Al1 Ga2 In1 S6 (R3) (under biaxial strain of +2.4% in the (0001) plane, other dimensions fixed) was studied in DFT (PBEsol), where its electron effective mass equals 0.08 m_e.
monoclinic hafnium oxide (P2₁/c) was studied in SevenNet-l3i5+D3(BJ) (machine-learned potential), where its formation energy equals -3.63 eV/atom. As measured, it has a formation enthalpy of -1145 kJ/mol (monoclinic).
Within DFT (r2SCAN), thorium dodecaboride (Fm-3m) (biaxially strained by +2.4% in the (111) plane) is found to have a lattice constant a of 7.707 Å, a density of 5.253 g/cm³, a mean distance to the nearest neighbour of 1.857 Å, a shortest distance from B to its first shell of neighbours of 1.752 Å, a longest distance from B to its first shell of neighbours of 1.852 Å and a strain normal to the (111) plane of -0.553 %. In the lab, ThB12 (UB12 type, Fm-3m) shows a = 7.612 Å (powder, prepared at 65 kbar, X-ray diffraction).
Al2 Ba1 S6 Zr1 (I-42m) was studied in DFT (PBE), where its formation energy equals -1.17 eV/atom.
cubic potassium cadmium fluoride (Pm-3m) was studied in DFT (PBEsol), where its Poisson's ratio (Hill average) equals 0.345, its longitudinal speed of sound in a polycrystal equals 4.750 km/s, its transverse speed of sound in a polycrystal equals 2.308 km/s and its elastic Debye temperature equals 301.5 K.
I2 Mo1 P2 V1 (P-6m2) was studied in DFT (r2SCAN), where its density of states within about 0.2 eV of the Fermi level equals 0.417 states/eV per atom, its spin polarisation near the Fermi level equals 97.34 % and its largest spin moment on one atom equals 1.678 μB.
As1 Ga1 In1 Sb1 (Pmm2) (biaxially strained by -1.5% in the (001) plane) was studied in DFT (PBEsol), where its energy relative to the unstrained cell equals 3.298 meV/atom and its mean in-plane stress, positive in tension equals -1.230 GPa.
Within PBE+rVV10L, B2 W₀.₅Mo₀.₅ is found to have a volume of 15.9 Å³/atom.
HfTi2VO8 (Cmmm) (-1.6% biaxial strain in the (010) plane) was studied in DFT (PBE), where its computed band gap equals 0.00 eV.
Within SCAN, RuCoAl2 (P4/mmm) is found to have a computed band gap of 0.00 eV.
Ge2 S3 Se3 Sn4 (P2/m) was studied in MACE-MPA-0 (machine-learned potential) (remark: without LO-TO splitting), where its highest zone-center phonon equals 204 cm-1.
Within DFT (r2SCAN), ordered Ge₀.₂₅Si₀.₇₅O₂ (C2) (under biaxial strain of +2% in the (001) plane, other dimensions fixed) is found to have an electron effective mass of 0.59 m_e.